Computed values

TaRbSe3 in No. 36 by r²SCAN+rVV10 → crystallographic density Dx 5.89 g/cc, cohesive energy (E_coh) 4.59 eV atom⁻¹, N(EF) 0.07 per eV per atom
NaSi2BO6 in C2 by r2SCAN meta-GGA → crystallographic density Dx 2.62 g/cc, energy relative to the most stable decomposition products 33 meV atom⁻¹, cohesive energy (E_coh) 6.14 eV atom⁻¹
Po2S3 in No. 62 by r2SCAN meta-GGA → crystallographic density Dx 6.14 g/cc, energy relative to the most stable decomposition products 27 meV atom⁻¹, cohesive energy (E_coh) 2.63 eV atom⁻¹, N(EF) 0.04 per eV per atom
NbZrSi in No. 129 by r2SCAN meta-GGA → crystallographic density Dx 6.46 g/cc, energy relative to the most stable decomposition products 13 meV atom⁻¹, cohesive energy (E_coh) 6.39 eV atom⁻¹, N(EF) 0.41 per eV per atom
SnNaRb3 in No. 166 by r2SCAN meta-GGA → crystallographic density Dx 2.22 g/cc, cohesive energy (E_coh) 1.38 eV atom⁻¹, N(EF) 0.255 per eV per atom
BaNi2Ge2 in I4/mmm by r²SCAN+rVV10 → crystallographic density Dx 6.66 g/cc, energy relative to the most stable decomposition products 30 meV atom⁻¹, cohesive energy (E_coh) 4.53 eV atom⁻¹, N(EF) 0.53 per eV per atom
perovskite-type Rh3ScB by r2SCAN meta-GGA → crystallographic density Dx 8.84 g/cc, energy relative to the most stable decomposition products -30 meV atom⁻¹, cohesive energy (E_coh) 6.11 eV atom⁻¹, N(EF) 0.68 per eV per atom
LuTe in No. 187, spin polarization neglected by r2SCAN meta-GGA → crystallographic density Dx 9.09 g/cc, cohesive energy (E_coh) 4.56 eV atom⁻¹, N(EF) 1.01 per eV per atom